second intermediate on the aqueous F⁻ pathway for breaking the Ta-O bond of the TaO(OH)2-OTaO(OH)2 cluster representing Ta2O5, 4 further explicit waters, etchant at 1 mol/L, a path on which the metal first binds the new group; at this point: with the bond whole and a new group other than water on the metal
functional: ωB97M-V/SMD//B3LYP-D4
Ta-O Wiberg bond order (bond to the leaving group): 0.44
intrinsic atomic orbital charge on the central Ta: 2.03 e
intrinsic atomic orbital charge on the leaving O: -0.82 e
Ta-F Wiberg bond order (new bond): 0.57

the first transition state in the aqueous cleavage of the Ta-O bond of TaO(OH)2-OTaO(OH)2 (a cluster model of Ta2O5) by HF2⁻, 3 further explicit waters, etchant at 1 mol/L, a path on which the metal first binds the new group; at this point: Ta-F forms and H transfer
functional: ωB97M-V/SMD//B3LYP-D4
Ta-O Wiberg bond order (bond to the leaving group): 0.50
intrinsic atomic orbital charge on the central Ta: 1.95 e
intrinsic atomic orbital charge on the leaving O: -0.80 e